Computed values

| Formula | Symmetry | Method | Result |
|---|---|---|---|
| SrCa₂LaTe₄ | P2/m | r²SCAN+rVV10 | ε″ (interband, 3 eV) 2.2; ε″ (interband, 5 eV) 6.9 |
| ScPd₁₅Cu₄ | P4/mmm | DFT-r2SCAN | ε″ (interband, 3 eV) 11; ε″ (interband, 5 eV) 6.2 |
| Ir₂PtB₂ | I4/mmm | DFT-r2SCAN | ε″ (interband, 0.5 eV) 49; ε″ (interband, 0.75 eV) 36; ε″ (interband, 1 eV) 36; ε″ (interband, 1.25 eV) 32; ε″ (interband, 1.5 eV) 26; ε″ (interband, 2 eV) 21 |
| TaNb2Ge6 | C222 | DFT-r2SCAN | ε″ (interband, 0.5 eV) 37; ε″ (interband, 0.75 eV) 25; ε″ (interband, 1 eV) 29; ε″ (interband, 1.25 eV) 22; ε″ (interband, 1.5 eV) 19; ε″ (interband, 2 eV) 36 |
| Pt₃Zn₃Ga | R3̄m | DFT-r2SCAN | ε″ (interband, 3 eV) 9.1; ε″ (interband, 5 eV) 5.4 |
| SrAuZn₂Ga | Imm2 | DFT-r2SCAN | ε″ (interband, 3 eV) 5.9; ε″ (interband, 5 eV) 6.2 |
| Ca₂Pt₃InAl₄ | P4̄m2 | DFT-r2SCAN | ε″ (interband, 3 eV) 5.4; ε″ (interband, 5 eV) 5.9 |
| Mg₈Rh₂Ga | C2/m | DFT-r2SCAN | ε″ (interband, 0.5 eV) 69; ε″ (interband, 0.75 eV) 53; ε″ (interband, 1 eV) 41; ε″ (interband, 1.25 eV) 39; ε″ (interband, 1.5 eV) 36; ε″ (interband, 2 eV) 25 |
| NiIr₂Ga₃ | P4/mmm | DFT-r2SCAN | ε″ (interband, 0.5 eV) 41; ε″ (interband, 0.75 eV) 23; ε″ (interband, 1 eV) 42; ε″ (interband, 1.25 eV) 26; ε″ (interband, 1.5 eV) 22; ε″ (interband, 2 eV) 15 |
| BaCu8As4 | I4/m | DFT-r2SCAN | ε″ (interband, 0.5 eV) 32; ε″ (interband, 0.75 eV) 11; ε″ (interband, 1 eV) 10; ε″ (interband, 1.25 eV) 12; ε″ (interband, 1.5 eV) 17; ε″ (interband, 2 eV) 13 |
| YPt4CuAl2 | R-3m | DFT-r2SCAN | ε″ (interband, 0.5 eV) 60; ε″ (interband, 0.75 eV) 44; ε″ (interband, 1 eV) 42; ε″ (interband, 1.25 eV) 29; ε″ (interband, 1.5 eV) 28; ε″ (interband, 2 eV) 20 |
| TiFeCuSn | F-43m | DFT-r2SCAN | ε″ (interband, 0.5 eV) 42; ε″ (interband, 0.75 eV) 31; ε″ (interband, 1 eV) 27; ε″ (interband, 1.25 eV) 20; ε″ (interband, 1.5 eV) 16; ε″ (interband, 2 eV) 15 |
| La₈Sb₄AsSe₃ | R3̄m | r²SCAN+rVV10 | ε″ (interband, 3 eV) 8.4; ε″ (interband, 5 eV) 7.6 |
| Zr₃Zn₃C | Fd3̄m | DFT-r2SCAN | ε″ (interband, 0.5 eV) 52; ε″ (interband, 0.75 eV) 45; ε″ (interband, 1 eV) 48; ε″ (interband, 1.25 eV) 32; ε″ (interband, 1.5 eV) 27; ε″ (interband, 2 eV) 19 |
| BaMg₂Ag₂Ga₂ | R3̄m | DFT-r2SCAN | ε″ (interband, 0.5 eV) 103; ε″ (interband, 0.75 eV) 41; ε″ (interband, 1 eV) 20; ε″ (interband, 1.25 eV) 17; ε″ (interband, 1.5 eV) 11; ε″ (interband, 2 eV) 7.8 |
| Sr2Ir3PdSi4 | P-4m2 | DFT-r2SCAN | ε″ (interband, 3 eV) 7.3; ε″ (interband, 5 eV) 4.9 |
| 1T-PtSe2 | P-3m1 | r²SCAN+rVV10 | ε″ (interband, 0.5 eV) 2.1; ε″ (interband, 0.75 eV) 4.8; ε″ (interband, 1 eV) 11; ε″ (interband, 1.25 eV) 26; ε″ (interband, 1.5 eV) 34; ε″ (interband, 2 eV) 19 |
| Si3C | P-4m2 | DFT-r2SCAN | ε″ (interband, 0.5 eV) 7.4; ε″ (interband, 0.75 eV) 3.9; ε″ (interband, 1 eV) 3.0; ε″ (interband, 1.25 eV) 2.8; ε″ (interband, 1.5 eV) 2.8; ε″ (interband, 2 eV) 2.5 |
| Sr₂Au₃SnGe₄ | P4̄m2 | DFT-r2SCAN | ε″ (interband, 3 eV) 14; ε″ (interband, 5 eV) 5.7 |
| AuSb₅ | C2/m | r²SCAN+rVV10 | ε″ (interband, 0.5 eV) 141; ε″ (interband, 0.75 eV) 118; ε″ (interband, 1 eV) 99; ε″ (interband, 1.25 eV) 56; ε″ (interband, 1.5 eV) 36; ε″ (interband, 2 eV) 17 |
| La2ScAlO | P4/mmm | DFT-r2SCAN | ε″ (interband, 3 eV) 9.8; ε″ (interband, 5 eV) 5.2 |
| Hf5In3B | P63/mcm | DFT-r2SCAN | ε″ (interband, 3 eV) 11; ε″ (interband, 5 eV) 9.5 |
| Ti₆NbRu₅ | Immm | DFT-r2SCAN | ε″ (interband, 3 eV) 24; ε″ (interband, 5 eV) 14 |
| LiMgAuSn | F4̄3m | DFT-r2SCAN | ε″ (interband, 0.5 eV) 10; ε″ (interband, 0.75 eV) 15; ε″ (interband, 1 eV) 27; ε″ (interband, 1.25 eV) 22; ε″ (interband, 1.5 eV) 23; ε″ (interband, 2 eV) 25 |